tetragonal CsHBr2 (I4/mcm); PBEsol; conduction-band effective mass: 0.35 m_0
BiSb2Te4 (R-3m); HSE06+D3(BJ) (remark: doubtful); N(E) within ~0.2 eV of E_F: 0.436 states/eV per atom
trigonal tantalum tungsten molybdenum phosphide (TaWMo2P4) (P3m1), (11-20) face, film thickness 8.1 Å; r2SCAN+SOC (remark: doubtful: it includes the strain energy of another functional's geometry); surface energy γ: 2.6 J m⁻²
monoclinic strontium molybdenum oxide (Sr2MoO5) (C2/m), Pb atom occupying a Sr lattice site (6-fold site), 1 out of 8; HSE06; energy of substitution: 3.5 eV